When beta-V2O5 (P21/m) is calculated with r2SCAN+rVV10, the bulk modulus is 66 GPa. Experimentally, V2O5 (Pmmn) has a bulk modulus of 50 GPa. When HfScN₂ (P4/mmm) (element: Hf) is calculated with r2SCAN, harmonic, the lowest optical phonon at Γ (negative if imaginary) by r2SCAN is 227 cm⁻¹, the highest phonon at Γ without the LO shift by r2SCAN is 513 cm⁻¹, the lowest phonon among the waves that double the cell (negative if imaginary) by r2SCAN is 113 cm⁻¹, the most imaginary phonon (negative, or 0 if there is none) by r2SCAN is 0 cm⁻¹, the top of the phonon spectrum by r2SCAN is 604 cm⁻¹ and the mean phonon frequency by r2SCAN is 361 cm⁻¹. When YSi₉O₂ (P3̄m1) is calculated with DFT-HSE06, the calculated least direct gap is 1.92 eV. When SnAg₃Ge₃SiP₆ (Fmm2) is calculated with r2SCAN+rVV10, the formation energy is -0.09 eV/atom. When Cu2Ta3NbO11 (Cc) is calculated with DFT-r2SCAN, the volume is 12.3 Å³/atom. When PtSnO4 (P2/m) (no spin) is calculated with DFT-r2SCAN, the volume is 11.5 Å³/atom. We ran DFT-r2SCAN on CaBe2Ge2 (P4/nmm) and found that its formation energy is -0.31 eV/atom. When In₄Bi₂S₉ (P2₁/m) is calculated with AMSET without the carriers' screening of phonons (r2SCAN's bands fitted to HSE06's, with spin-orbit coupling), the share of polar phonons in the pure crystal's scattering of electrons at 900 K is 96 %, the ratio of the best axis's peak power factor with electrons at 900 K by AMSET to the worst axis's at that doping is 20.9, the peak power factor with electrons at 900 K by AMSET along the best axis is 6.8 μW/(cm K²), the conductivity with 10¹⁹ electrons per cm³ at 900 K by AMSET is 4 S/cm and the mobility with 10¹⁹ electrons per cm³ at 900 K by AMSET is 2 cm²/(V s). We ran DFT-r2SCAN on Nb2W2AlC3 (P63/mmc) and found that its formation energy is -0.32 eV/atom. When ScLu₂LaBa₃O₉ (I4mm) is calculated with DFT-r2SCAN, the magnetic moment is 0.00 μB/atom. We ran DFT-r2SCAN on Zn₅HgSe₃S₃ (Pmm2) and found that its volume is 22.0 Å³/atom. When Ga₂Hg (P3̄m1) is calculated with r2SCAN+rVV10, the spin polarisation of the current, negative for the minority spin is 0.00 %, the root-mean-square Fermi velocity is 13.90 10⁵ m/s, the lowest plasma frequency of any direction is 8.54 eV, the resistivity times mean free path is 7.9 10⁻¹⁶ Ω m², the resistivity times mean free path, along the best axis is 7.4 10⁻¹⁶ Ω m² and the resistivity times mean free path, along the worst axis is 9.3 10⁻¹⁶ Ω m².